According to r2SCAN-D4//ωB97X-D3(BJ), the gas-phase dissociative electron attachment e⁻ + Ge(OEt)4 → Ge(OEt)3⁻ + OEt (remark: not checked against measurements; a structure keeps a stray imaginary mode) has a thermochemical threshold E_th(0 K) of 1.09 eV.
According to CCSD(T)//ωB97X-D3(BJ), the gas-phase dissociative ionization e⁻ + RuMe2 → RuMe + CH3⁺ + 2 e⁻ (remark: not checked against measurements) has a thermochemical threshold E_th(0 K) of 12.13 eV.
According to ωB97M-V//ωB97X-D3(BJ), the loss of Cl⁻ from ClNO2 on gas-phase electron attachment to leave neutral NO2 (remark: not checked against measurements) has a thermochemical threshold E_th(0 K) of -2.13 eV.
At the r2SCAN-D4//ωB97X-D3(BJ) level, dissociative electron attachment to gas-phase Ga(OAc)3 forming OAc⁻ and Ga(OAc)2 (remark: not checked against measurements) shows a thermochemical threshold E_th(0 K) of 1.38 eV.
At the PBE0-D3(BJ)//ωB97X-D3(BJ) level, the gas-phase dissociative ionization e⁻ + Mo(NtBu)F2 → MoF2⁺ + NtBu + 2 e⁻ (remark: not checked against measurements) shows a thermochemical threshold E_th(0 K) of 13.55 eV.
According to CCSD(T)//ωB97X-D3(BJ), the gas-phase reaction e + POBr3 → PBr3 + O⁺ + 2e (remark: not checked against measurements) has a thermochemical threshold E_th(0 K) of 18.58 eV.
At the B2GP-PLYP-D3(BJ)//ωB97X-D3(BJ) level, the gas-phase ion-pair formation e⁻ + SnH3(vinyl) → SnH2(vinyl)⁺ + H⁻ + e⁻ (remark: not checked against measurements) shows a thermochemical threshold E_th(0 K) of 9.54 eV.
At the PBE0-D3(BJ)//ωB97X-D3(BJ) level, the gas-phase dissociative electron attachment e⁻ + HfCp2F → HfCpF + Cp⁻ (remark: not checked against measurements) shows a thermochemical threshold E_th(0 K) of 2.74 eV.
According to ωB97M-V//ωB97X-D3(BJ), the gas-phase reaction e + TiCl3(NSi2H6) → TiCl2(NSi2H6) + Cl⁺ + 2e (remark: not checked against measurements) has a thermochemical threshold E_th(0 K) of 16.86 eV.
At the r2SCAN-D4//ωB97X-D3(BJ) level, the gas-phase dissociative electron attachment e⁻ + GaMe(SH) → Ga(SH) + CH3⁻ (remark: not checked against measurements) shows a thermochemical threshold E_th(0 K) of 1.30 eV.
At the CCSD(T)//ωB97X-D3(BJ) level, the gas-phase dissociative ionization e⁻ + Rh(MeCp) → Rh⁺ + MeCp + 2 e⁻ (remark: not checked against measurements; a large triples correction; an atom's spin-orbit lowering may be too small) shows a thermochemical threshold E_th(0 K) of 10.68 eV.
At the r2SCAN-D4//ωB97X-D3(BJ) level, SiCl2I⁺ formation from gas-phase SiCl2BrI (e⁻ + SiCl2BrI → SiCl2I⁺ + Br + 2e⁻) (remark: not checked against measurements) shows a thermochemical threshold E_th(0 K) of 11.40 eV.
According to PBE0-D3(BJ)//ωB97X-D3(BJ), the gas-phase dissociative ionization e⁻ + InCp → In⁺ + Cp + 2 e⁻ (remark: not checked against measurements) has a thermochemical threshold E_th(0 K) of 8.95 eV.
At the PBE0-D3(BJ)//ωB97X-D3(BJ) level, the gas-phase dissociative electron attachment e⁻ + AlMe2Ph → AlMe2⁻ + Ph (remark: not checked against measurements) shows a thermochemical threshold E_th(0 K) of 3.07 eV.
At the ωB97M-V//ωB97X-D3(BJ) level, the gas-phase dissociative ionization e⁻ + InMeBr → InBr⁺ + CH3 + 2 e⁻ (remark: not checked against measurements) shows a thermochemical threshold E_th(0 K) of 9.85 eV.
According to ωB97M-V//ωB97X-D3(BJ), dissociative electron attachment to gas-phase Ta(O)H2 yielding Ta(O)H⁻ + H (remark: not checked against measurements) has a thermochemical threshold E_th(0 K) of 1.96 eV.
At the ωB97M-V//ωB97X-D3(BJ) level, the gas-phase ion-pair formation e⁻ + CrO2H(OiPr) → CrO2H⁻ + OiPr⁺ (rearranged) + e⁻ (remark: not checked against measurements; the double hybrid and the other functionals disagree) shows a thermochemical threshold E_th(0 K) of 5.88 eV.
According to r2SCAN-D4//ωB97X-D3(BJ), the gas-phase ion-pair formation e⁻ + Ga(CH2SiMe3)Cl2 → GaCl2⁻ + CH2SiMe3⁺ (rearranged) + e⁻ (remark: not checked against measurements) has a thermochemical threshold E_th(0 K) of 6.68 eV.
According to r2SCAN-D4//ωB97X-D3(BJ), the gas-phase dissociative electron attachment e⁻ + SnClBr2 → SnClBr⁻ + Br (remark: not checked against measurements) has a thermochemical threshold E_th(0 K) of -0.12 eV.
At the CCSD(T)//ωB97X-D3(BJ) level, the loss of Cl⁻ from WCl2Br on gas-phase electron attachment to leave neutral WClBr (remark: not checked against measurements; a ground state's spin is unsure) shows a thermochemical threshold E_th(0 K) of 0.84 eV.
According to B2GP-PLYP-D3(BJ)//ωB97X-D3(BJ), the gas-phase reaction e + CHF2 → CHF + F⁺ + 2e (remark: not checked against measurements) has a thermochemical threshold E_th(0 K) of 22.27 eV.
At the ωB97M-V//ωB97X-D3(BJ) level, the gas-phase dissociative ionization e⁻ + SnH3(vinyl) → SnH2(vinyl)⁺ + H + 2 e⁻ (remark: not checked against measurements) shows a thermochemical threshold E_th(0 K) of 10.16 eV.
According to r2SCAN-D4//ωB97X-D3(BJ), the gas-phase dissociative ionization e⁻ + AsS2 → AsS + S⁺ + 2 e⁻ (remark: not checked against measurements) has a thermochemical threshold E_th(0 K) of 13.29 eV.
According to CCSD(T)//ωB97X-D3(BJ), the gas-phase dissociative ionization e⁻ + SiCl2(SMe) → SiCl2⁺ + SMe + 2 e⁻ (remark: not checked against measurements) has a thermochemical threshold E_th(0 K) of 11.51 eV.